First-principles data

Formula  Case  Method  Remark  Transition level above valence band of 4H-SiC (+2/0) [eV]  Transition level below conduction band of 4H-SiC (+2/0) [eV]  Transition level above valence band of amorphous SiO2 (+2/0) [eV]  Transition level below conduction band of amorphous SiO2 (+2/0) [eV]
near-interfacial C atom occupying one Si site in a stack of SiO$_{2}$ on the polar planes of 4H-SiC  1.3 Å into amorphous SiO$_{2}$ from interface 2 (C face, (000-1), of 4H-SiC), site bonded to 4 O  HSE06  one site in one model; this method missed its lab check  0.00  3.13  2.30  5.17